1. surface reaction CH3OH(ads) → CH3(ads) + OH(ads) on CH2CHCH2-covered Mo(321) (2.7 CH2CHCH2 per nm²), surface cell area 1.11 nm²: r²SCAN+rVV10//rev-vdW-DF2 (remark: the same calculation in rev-vdW-DF2 missed its lab check on clean surfaces' barriers; a structure isn't fully relaxed) activation energy (Ea) relative to the adsorbed reactant state 0.73 eV, activation energy of the reverse reaction from the separately adsorbed products 2.91 eV, coverage-induced shift of the transition-state energy from its clean-surface value, both relative to the gas phase 0.28 eV